{"compound": "1T-HfSe2", "space_group": "No. 164", "system": "isolated sheet, 2 layers", "method": "HSE06@PBE", "calculated bandgap energy [eV]": 1.20, "lab value": "bulk HfSe2 (P-3m1): band gap 1.1 eV"}
{"compound": "chalcopyrite CuGaS2", "space_group": "I-42d", "system": "(110) surface, 7.5 Å film", "method": "HSEsol", "calculated bandgap energy [eV]": 2.63, "lab value": "bulk CuGaS2 (I-42d): band gap 2.4 eV"}
{"compound": "Pb5Ge3Se8", "system": "sheet", "method": "vdW-DF-cx", "calculated bandgap energy [eV]": 1.25}
{"compound": "SnGeSb2Te5", "space_group": "No. 8", "system": "(010) slab, 12.2 Å film", "method": "DFT-PBE", "calculated bandgap energy [eV]": 0.50}
{"compound": "ordered Si0.5Sn0.5", "space_group": "No. 51", "system": "(100) slab, 16.6 Å film, hydrogen-capped", "method": "DFT-HSE06", "calculated bandgap energy [eV]": 1.18}
{"compound": "PbSi5", "space_group": "No. 156", "system": "(11-20) slab, 4.0 Å film", "method": "DFT-PBEsol", "calculated bandgap energy [eV]": 0.00}
{"compound": "GaAl2", "space_group": "No. 71", "system": "(001) slab, 17.4 Å film", "method": "DFT-r2SCAN", "calculated bandgap energy [eV]": 0.00}
{"compound": "In2Ga2TeS3", "space_group": "No. 160", "method": "r²SCAN+rVV10+SOC", "calculated bandgap energy [eV]": 0.00}